Calculated properties

[HSE06 on r2SCAN geometries] InGaZnO₄ (amorphous, low density, 4.75 g/cm³), O atom (neighbours Zn at 2.02 Å (which has 3 O), Zn at 2.08 Å (3 O), In at 2.16 Å (5 O), In at 2.16 Å (5 O); 2.65 Å from the defect) at an O vacancy holding two H (charge +1; as two H on metals; the missing O was bonded to 1 In and 3 Zn; nearest metals Zn at 1.8 Å, In at 2.0 Å, Zn at 2.1 Å, Zn at 3.0 Å and Zn at 3.1 Å) (remark: a learned potential made the glass; the structure isn't a minimum in HSE06; this form is never the stable one in HSE06): oxygen-17 isotropic hyperfine coupling (HFC) = -2.4 MHz, smallest-magnitude principal component of the oxygen-17 hyperfine interaction = 3.3 MHz, principal ¹⁷O hyperfine coupling constant of intermediate magnitude = 3.4 MHz, ¹⁷O hyperfine tensor eigenvalue of greatest magnitude = -14.0 MHz
[DFT (r2SCAN)] amorphous indium zinc oxide with an atomic In:Zn ratio of 1:3, O atom (neighbours Zn at 1.98 Å (which has 3 O), Zn at 2.06 Å (4 O), In at 2.16 Å (5 O), Zn at 2.21 Å (4 O); 1.69 Å from the defect) at an O vacancy (charge +1; the missing O was bonded to 1 In and 3 Zn; nearest metals Zn at 1.6 Å, In at 2.1 Å, Zn at 2.1 Å, Zn at 2.5 Å and Zn at 3.1 Å) (remark: not checked against measurements; a learned potential made the glass; it may ionize in a larger cell; this form is never the stable one in HSE06): oxygen-17 isotropic hyperfine coupling (HFC) = -67.5 MHz, smallest-magnitude principal component of the oxygen-17 hyperfine interaction = -58.1 MHz, principal ¹⁷O hyperfine coupling constant of intermediate magnitude = -58.6 MHz, ¹⁷O hyperfine tensor eigenvalue of greatest magnitude = -85.7 MHz
[HSE06 on r2SCAN geometries] amorphous In-Ga-Zn oxide (In:Ga:Zn = 1:3:2), O atom (neighbours Ga at 1.92 Å (which has 4 O), Ga at 1.92 Å (3 O), Zn at 2.00 Å (4 O), Zn at 2.03 Å (5 O); 2.89 Å from the defect) at an O vacancy (charge +1; the missing O was bonded to 1 In, 1 Ga and 1 Zn; nearest metals Zn at 1.7 Å, Ga at 1.9 Å, In at 2.6 Å, Ga at 3.0 Å and Ga at 3.0 Å) (remark: not checked against measurements; a learned potential made the glass; this form is never the stable one in HSE06): oxygen-17 isotropic hyperfine coupling (HFC) = -51.0 MHz, smallest-magnitude principal component of the oxygen-17 hyperfine interaction = -40.7 MHz, principal ¹⁷O hyperfine coupling constant of intermediate magnitude = -41.0 MHz, ¹⁷O hyperfine tensor eigenvalue of greatest magnitude = -71.3 MHz
[HSE06 on r2SCAN geometries] amorphous gallium zinc oxide with an atomic Ga:Zn ratio of 5:1, O atom (neighbours Ga at 1.84 Å (which has 5 O), Ga at 1.85 Å (3 O), Zn at 2.04 Å (5 O); 3.39 Å from the defect) at an O vacancy holding two H (charge +1; as H2; the missing O was bonded to 3 Ga; nearest metals Ga at 1.7 Å, Ga at 2.6 Å, Ga at 2.8 Å, Ga at 2.9 Å and Ga at 3.4 Å) (remark: not checked against measurements; a learned potential made the glass; this form is never the stable one in HSE06): oxygen-17 isotropic hyperfine coupling (HFC) = -63.9 MHz, smallest-magnitude principal component of the oxygen-17 hyperfine interaction = -50.7 MHz, principal ¹⁷O hyperfine coupling constant of intermediate magnitude = -51.4 MHz, ¹⁷O hyperfine tensor eigenvalue of greatest magnitude = -89.4 MHz
[LAK on r2SCAN geometries] a-In–Ga–Zn–O with cation ratio In:Ga:Zn = 10:1:1, O atom (neighbours In at 2.11 Å (which has 4 O), In at 2.18 Å (6 O), In at 2.24 Å (6 O), In at 2.49 Å (7 O); 3.71 Å from the defect) at an O vacancy (charge +1; the missing O was bonded to 4 In; nearest metals In at 2.2 Å, In at 2.3 Å, In at 2.4 Å and In at 2.7 Å) (remark: not checked against measurements; a learned potential made the glass; it may ionize in a larger cell; this form is never the stable one in HSE06): oxygen-17 isotropic hyperfine coupling (HFC) = -25.2 MHz, smallest-magnitude principal component of the oxygen-17 hyperfine interaction = -18.5 MHz, principal ¹⁷O hyperfine coupling constant of intermediate magnitude = -18.6 MHz, ¹⁷O hyperfine tensor eigenvalue of greatest magnitude = -38.5 MHz
[DFT (r2SCAN)] amorphous Ga2O3, O atom (neighbours Ga at 1.77 Å (which has 4 O), Ga at 1.78 Å (3 O); 3.28 Å from the defect) at an O vacancy (charge +1; the missing O was bonded to 4 Ga; nearest metals Ga at 1.7 Å, Ga at 2.1 Å, Ga at 2.2 Å, Ga at 2.3 Å and Ga at 3.3 Å) (remark: not checked against measurements; a learned potential made the glass; this form is never the stable one in HSE06): oxygen-17 isotropic hyperfine coupling (HFC) = -26.9 MHz, smallest-magnitude principal component of the oxygen-17 hyperfine interaction = -16.3 MHz, principal ¹⁷O hyperfine coupling constant of intermediate magnitude = -17.3 MHz, ¹⁷O hyperfine tensor eigenvalue of greatest magnitude = -47.1 MHz
[HSE06 on r2SCAN geometries] amorphous Ga-Zn oxide (Ga:Zn = 2:1), O atom (neighbours Ga at 1.80 Å (which has 4 O), Zn at 1.90 Å (4 O), Ga at 1.98 Å (5 O); 2.53 Å from the defect) at an O vacancy (charge +1; the missing O was bonded to 3 Ga; nearest metals Ga at 1.5 Å, Ga at 2.0 Å, Ga at 2.9 Å, Zn at 3.4 Å and Ga at 3.5 Å) (remark: not checked against measurements; a learned potential made the glass; this form is never the stable one in HSE06): oxygen-17 isotropic hyperfine coupling (HFC) = -25.3 MHz, smallest-magnitude principal component of the oxygen-17 hyperfine interaction = -17.8 MHz, principal ¹⁷O hyperfine coupling constant of intermediate magnitude = -18.0 MHz, ¹⁷O hyperfine tensor eigenvalue of greatest magnitude = -40.0 MHz
[DFT (r2SCAN)] a-In–Ga–Zn–O with cation ratio In:Ga:Zn = 3:2:1, O atom (neighbours Ga at 1.92 Å (which has 3 O), In at 2.16 Å (5 O), Zn at 2.19 Å (5 O), In at 2.32 Å (6 O); 3.04 Å from the defect) at an O vacancy holding one H (charge 0; as H on metal; the missing O was bonded to 2 In, 1 Ga and 1 Zn; nearest metals Ga at 1.9 Å, In at 2.4 Å, Zn at 2.5 Å, In at 2.6 Å and In at 3.6 Å) (remark: not checked against measurements; a learned potential made the glass; it may ionize in a larger cell; this form is never the stable one in HSE06): oxygen-17 isotropic hyperfine coupling (HFC) = -38.8 MHz, smallest-magnitude principal component of the oxygen-17 hyperfine interaction = -30.9 MHz, principal ¹⁷O hyperfine coupling constant of intermediate magnitude = -31.5 MHz, ¹⁷O hyperfine tensor eigenvalue of greatest magnitude = -54.1 MHz
[HSE06 on r2SCAN geometries] amorphous indium gallium oxide with an atomic In:Ga ratio of 1:1, O atom (neighbours Ga at 1.86 Å (which has 4 O), Ga at 1.93 Å (4 O), In at 2.15 Å (5 O); 2.95 Å from the defect) at an O vacancy holding one H (charge 0; as H on metal; the missing O was bonded to 1 In and 2 Ga; nearest metals In at 1.6 Å, Ga at 2.0 Å, Ga at 2.7 Å, Ga at 3.5 Å and In at 3.7 Å) (remark: not checked against measurements; a learned potential made the glass; this form is never the stable one in HSE06): oxygen-17 isotropic hyperfine coupling (HFC) = -43.9 MHz, smallest-magnitude principal component of the oxygen-17 hyperfine interaction = -32.8 MHz, principal ¹⁷O hyperfine coupling constant of intermediate magnitude = -33.2 MHz, ¹⁷O hyperfine tensor eigenvalue of greatest magnitude = -65.6 MHz
[DFT (r2SCAN)] a-In–Ga–Zn–O with cation ratio In:Ga:Zn = 2:3:1, O atom (neighbours Zn at 1.98 Å (which has 4 O), In at 2.01 Å (3 O), In at 2.11 Å (5 O); 3.01 Å from the defect) at an O vacancy (charge +1; the missing O was bonded to 3 In; nearest metals In at 1.7 Å, In at 2.2 Å, In at 2.3 Å, Ga at 3.1 Å and Zn at 3.4 Å) (remark: not checked against measurements; a learned potential made the glass; this form is never the stable one in HSE06): oxygen-17 isotropic hyperfine coupling (HFC) = -41.2 MHz, smallest-magnitude principal component of the oxygen-17 hyperfine interaction = -32.8 MHz, principal ¹⁷O hyperfine coupling constant of intermediate magnitude = -33.0 MHz, ¹⁷O hyperfine tensor eigenvalue of greatest magnitude = -57.7 MHz
[DFT (r2SCAN)] a-In–Ga–Zn–O with cation ratio In:Ga:Zn = 1:3:6, O atom (neighbours Ga at 1.90 Å (which has 3 O), Zn at 1.97 Å (4 O), Zn at 2.09 Å (5 O), Zn at 2.20 Å (4 O); 2.43 Å from the defect) at an O vacancy holding one H (charge 0; as H on metal; the missing O was bonded to 1 Ga and 2 Zn; nearest metals Ga at 1.7 Å, Zn at 1.8 Å, Zn at 2.2 Å, Zn at 2.6 Å and Ga at 3.2 Å) (remark: not checked against measurements; a learned potential made the glass; this form is never the stable one in HSE06): oxygen-17 isotropic hyperfine coupling (HFC) = -5.5 MHz, smallest-magnitude principal component of the oxygen-17 hyperfine interaction = 1.5 MHz, principal ¹⁷O hyperfine coupling constant of intermediate magnitude = 2.0 MHz, ¹⁷O hyperfine tensor eigenvalue of greatest magnitude = -19.9 MHz
[LAK on r2SCAN geometries] amorphous In-Ga-Zn oxide (In:Ga:Zn = 1:2:1), O atom (neighbours Ga at 1.86 Å (which has 4 O), Zn at 1.95 Å (3 O), In at 2.10 Å (5 O); 2.91 Å from the defect) at an O vacancy (charge +1; the missing O was bonded to 2 Ga and 1 Zn; nearest metals Ga at 1.9 Å, Zn at 1.9 Å, Ga at 1.9 Å, Ga at 3.1 Å and Ga at 3.3 Å) (remark: not checked against measurements; a learned potential made the glass; the structure isn't a minimum in HSE06; this form is never the stable one in HSE06): oxygen-17 isotropic hyperfine coupling (HFC) = -21.9 MHz, smallest-magnitude principal component of the oxygen-17 hyperfine interaction = -15.8 MHz, principal ¹⁷O hyperfine coupling constant of intermediate magnitude = -16.0 MHz, ¹⁷O hyperfine tensor eigenvalue of greatest magnitude = -33.8 MHz
[HSE06 on r2SCAN geometries] a-In–Ga–Zn–O with cation ratio In:Ga:Zn = 1:1:4, O atom (neighbours Zn at 1.84 Å (which has 3 O), Zn at 1.94 Å (4 O), Zn at 1.95 Å (4 O); 2.95 Å from the defect) at an O vacancy (charge +1; the missing O was bonded to 1 Ga and 3 Zn; nearest metals Ga at 1.7 Å, Zn at 1.7 Å, Zn at 2.2 Å, Zn at 2.6 Å and Zn at 2.9 Å) (remark: not checked against measurements; a learned potential made the glass; this form is never the stable one in HSE06): oxygen-17 isotropic hyperfine coupling (HFC) = -18.6 MHz, smallest-magnitude principal component of the oxygen-17 hyperfine interaction = -5.6 MHz, principal ¹⁷O hyperfine coupling constant of intermediate magnitude = -5.9 MHz, ¹⁷O hyperfine tensor eigenvalue of greatest magnitude = -44.2 MHz
[DFT (r2SCAN)] amorphous In-Ga oxide (In:Ga = 3:1), O atom (neighbours In at 2.04 Å (which has 4 O), In at 2.11 Å (6 O), In at 2.15 Å (5 O); 3.33 Å from the defect) at an O vacancy (charge +1; the missing O was bonded to 4 In; nearest metals In at 2.0 Å, In at 2.3 Å, In at 2.6 Å, In at 3.4 Å and In at 3.9 Å) (remark: not checked against measurements; a learned potential made the glass; it may ionize in a larger cell; this form is never the stable one in HSE06): oxygen-17 isotropic hyperfine coupling (HFC) = -36.1 MHz, smallest-magnitude principal component of the oxygen-17 hyperfine interaction = -26.3 MHz, principal ¹⁷O hyperfine coupling constant of intermediate magnitude = -26.7 MHz, ¹⁷O hyperfine tensor eigenvalue of greatest magnitude = -55.3 MHz
[HSE06 on r2SCAN geometries] amorphous indium zinc oxide with an atomic In:Zn ratio of 1:2, O atom (neighbours Zn at 1.90 Å (which has 4 O), Zn at 2.06 Å (4 O), In at 2.23 Å (6 O), Zn at 2.26 Å (4 O); H at 2.28 Å; 2.28 Å from the defect) with the most spin in its sphere at interstitial H (charge 0; as H on metal; nearest metals Zn at 1.7 Å, Zn at 1.8 Å, In at 2.8 Å, Zn at 2.9 Å and Zn at 3.3 Å) (remark: a learned potential made the glass; the structure isn't a minimum in HSE06; this form is never the stable one in HSE06): oxygen-17 isotropic hyperfine coupling (HFC) = -50.0 MHz, smallest-magnitude principal component of the oxygen-17 hyperfine interaction = 2.0 MHz, principal ¹⁷O hyperfine coupling constant of intermediate magnitude = 3.0 MHz, ¹⁷O hyperfine tensor eigenvalue of greatest magnitude = -156 MHz
[DFT (r2SCAN)] a-In–Ga–Zn–O with cation ratio In:Ga:Zn = 1:4:1, O atom (neighbours Ga at 1.95 Å (which has 3 O), Ga at 1.96 Å (4 O), In at 2.20 Å (5 O), Zn at 2.20 Å (5 O); 2.54 Å from the defect) at an O vacancy (charge +1; the missing O was bonded to 1 In, 2 Ga and 1 Zn; nearest metals Ga at 1.7 Å, Zn at 2.0 Å, Ga at 2.3 Å, In at 2.4 Å and Ga at 3.5 Å) (remark: not checked against measurements; a learned potential made the glass; this form is never the stable one in HSE06): oxygen-17 isotropic hyperfine coupling (HFC) = -55.0 MHz, smallest-magnitude principal component of the oxygen-17 hyperfine interaction = -43.5 MHz, principal ¹⁷O hyperfine coupling constant of intermediate magnitude = -43.6 MHz, ¹⁷O hyperfine tensor eigenvalue of greatest magnitude = -77.8 MHz